DFT results

formula  system  method  remark  Mo-O distance in the transition state (breaking bond) [Å]  magnitude of the transition state's imaginary frequency (rigid slab) [cm-1]  net Bader charge on the adsorbate in the transition state [e]  zero-point correction to the forward barrier [eV]
reaction MoCp(CO)2(NO)* → MoCp(CO)2* + NO* on Mo(110) precovered with 9.1 NH per nm²  in-plane cell area 1.75 nm²  rev-vdW-DF2  the layer has a lower arrangement that the search missed; the layer rearranges into a higher form than its reference, and a lower one may exist  2.90  135  -2.52  -0.01